{"formula": "WTiO4", "sg": "No. 44", "case": "(100) facet, 8.0 Å slab", "xc": "r²SCAN", "ionization potential [eV]": 3.4}
{"formula": "ordered Ga0.6Al0.4As", "sg": "No. 160", "case": "(11-20) facet, 4.1 Å slab", "xc": "GGA-PBE", "mean distance to the nearest neighbour [Å]": 2.430, "distance between the film's outermost nuclei [Å]": 2.556, "shortest distance between two atoms [Å]": 2.420}
{"formula": "PbBr2 (lead(II) bromide)", "sg": "No. 62", "case": "2D sheet, 3 layers thick", "xc": "HSE06@PBE", "calculated band gap [eV]": 3.4}
{"formula": "CoZn", "sg": "No. 187", "case": "(11-20) facet, 6.4 Å slab", "xc": "GGA-PBEsol", "mean distance to the nearest neighbour [Å]": 2.376, "distance between the film's outermost nuclei [Å]": 5.343, "shortest distance between two atoms [Å]": 2.274}
{"formula": "TaNi3", "sg": "No. 59", "case": "(001) facet, 9.0 Å slab", "xc": "SevenNet-l3i5 (machine-learned potential)", "surface energy [J/m²]": 2.2}
{"formula": "Ge2BiSbTe5", "sg": "No. 8", "case": "(010) facet, 12.1 Å slab", "xc": "GGA-PBEsol", "ionization potential [eV]": 4.6}
{"formula": "Mn2IrAu", "sg": "No. 123", "xc": "MACE-MPA-0 (machine-learned potential)", "remark": "not the ground state", "shear modulus (Hill average) [GPa]": 57.80, "Young's modulus (Hill average) [GPa]": 152.5, "elastic constant C11 [GPa]": 204.1, "elastic constant C12 [GPa]": 76.00, "elastic constant C13 [GPa]": 130.5, "elastic constant C33 [GPa]": 197.7}
{"formula": "WMoSeTe3", "sg": "No. 156", "case": "As_Te (site 2 of 3), site fraction 1/12", "xc": "DFT-LDA", "remark": "doubtful: it includes the strain energy of another functional's geometry", "substitution energy [eV]": 0.7}